Calculated properties

ordered Mg$_{0.5}$Zn$_{0.5}$S$_{0.25}$Te$_{0.75}$ in Pmm2, no. 25 by PBEsol0+SOC → lowest zone-center optical phonon frequency (negative if imaginary) 47.39 cm^-1
Cu$_{5}$In in C2/m, no. 12, -1.5% biaxial strain in the (001) plane by r²SCAN → lowest zone-center optical phonon frequency (negative if imaginary) 69.35 cm^-1
Fe$_{3}$Co$_{4}$Ge in P4/mmm, no. 123, at 8 GPa by PBEsol → DOS within ~0.2 eV of E$_{F}$ 0.790 states/eV per atom, near-E$_{F}$ spin polarization -52.83 %, largest single-site spin moment (m$_{max}$) 2.755 μ_B
NaInSnF6 in P312 by HSE06+BSE → ground-state direct-exciton binding energy 1.110 eV, photon energy of the first optically allowed exciton resonance 3.511 eV, refractive index at 589 nm including excitonic effects 1.788
MgY$_{2}$B$_{6}$ in P6/mmm, no. 191 by HSE06 → formation energy per atom -0.44 eV per atom
BaAu$_{2}$Ga in R-3m, no. 166, on the lattice of BaCu2Ga by HSE06 → DOS within ~0.2 eV of E$_{F}$ 0.364 states/eV per atom, ⟨v$_{F}$⟩ 8.428 10⁵ m/s
HgCu$_{4}$ in I4/m, no. 87, +2% uniaxial strain along [110] by PBEsol → DOS within ~0.2 eV of E$_{F}$ 0.287 states/eV per atom, total energy per atom referenced to zero strain 1.147 meV atom⁻¹, uniaxial stress σ (positive in tension) 1.439 GPa
Li2In2S3Se in C2 by rev-vdW-DF2 → electron effective mass m* 0.27 m₀
CsCaCuSe$_{2}$ in Cmme, no. 67 by PBEsol → electron effective mass m* 0.64 m₀
Cr3Si-type V$_{3}$Ni by r2SCAN+rVV10 → DOS within ~0.2 eV of E$_{F}$ 1.381 states/eV per atom
CdBe$_{3}$Te$_{4}$ in Pmm2, no. 25 by PBEsol → electron effective mass m* 0.48 m₀
ordered Ca$_{0.8}$Sr$_{0.2}$O in I4/m, no. 87 by PBEsol → computed band gap E$_{g}$ 3.43 eV
ordered Sc$_{0.6}$Ga$_{0.2}$Al$_{0.2}$N in I4mm, no. 107 by PET-MAD-S 1.6 (machine-learned potential) → C$_{44}$ 180.6 GPa, ν$_{H}$ 0.188, polycrystalline longitudinal sound velocity 9.351 km s⁻¹, speed of sound (shear waves, polycrystal) 5.797 km s⁻¹, θ$_{D}$ from the mean sound velocity 870.5 K
La2PdCuGe2 in P-6m2 by WC → DOS within ~0.2 eV of E$_{F}$ 0.591 states/eV per atom
MgCdIn4O8 in F-43m by MGGAC → electron effective mass m* 0.25 m₀
AlB2-type HfB2 in P6/mmm by r²SCAN → phonon-limited basal-plane resistivity at 300 K 4.691 uOhm cm, e-ph coupling constant 0.134, electron mean free path at 300 K 45.76 nm; vs lab value: resistivity 11 μΩ cm
CuAl5 in Pmmm by optPBE-vdW → lowest zone-center optical phonon frequency (negative if imaginary) 84.38 cm^-1
Ga$_{2}$AlAs$_{3}$ in P3m1, no. 156, +1.2% biaxial strain in the (0001) plane by HSE06 → computed band gap E$_{g}$ 1.31 eV
Ti$_{2}$WNi in Fm-3m, no. 225, +0.5% uniaxial strain along [001] by HSE06 → computed band gap E$_{g}$ 0.00 eV
CoNi$_{2}$In$_{2}$ in P3m1, no. 156 by PBEsol → computed band gap E$_{g}$ 0.00 eV
SrSnF$_{6}$ in P312, no. 149 by PBEsol → electron effective mass m* 0.72 m₀
stannite Cu2ZnSiTe4 in I-42m by PBEsol → formation energy per atom -0.14 eV per atom
Ca$_{2}$CO$_{4}$ in Pnma, no. 62 by r²SCAN → lowest zone-center optical phonon frequency (negative if imaginary) 64.69 cm^-1, mean clamped-ion dielectric constant 2.978, long-wavelength index of refraction (isotropic average) 1.726
rhombohedral RbK₂Cu₃As₂ in R3̄m by LDA → bulk modulus K 33 GPa
RuGe$_{2}$ in C2/m, no. 12, at 15 GPa by MGGAC (remark: doubtful: the average over energy may be far from the value at the Fermi level itself, and can even change the other way) → DOS within ~0.2 eV of E$_{F}$ 0.145 states/eV per atom
BaZrS3 in C2/m by r²SCAN → cell volume per atom 26.2 Å3/atom
TaVSn in Imma, no. 74 by optPBE-vdW → formation energy per atom 0.20 eV per atom
ordered YClI$_{1.5}$Br$_{0.5}$ in P1, no. 1, on the lattice of Sc2Cl2I3Br by HSE06+D3(BJ) → computed band gap E$_{g}$ 3.14 eV
ordered Si$_{0.5}$Ge$_{0.5}$Se$_{2}$O$_{6}$ in P-1, no. 2 by SevenNet-l3i5 (machine-learned potential) → cell volume per atom 14.3 Å3/atom
SrRuSn$_{3}$ in I4mm, no. 107 by PET-OMat-S (machine-learned potential) (remark: without LO-TO splitting) → highest optical phonon frequency at Γ 219 cm^-1
SbBPAs in Pmm2 by r²SCAN → cell volume per atom 21.8 Å3/atom
ordered K$_{0.5}$Rb$_{0.5}$CaAs$_{0.5}$Sb$_{0.5}$ in P4mm, no. 99 by PET-OMAD-S (machine-learned potential) (remark: without LO-TO splitting) → highest optical phonon frequency at Γ 210 cm^-1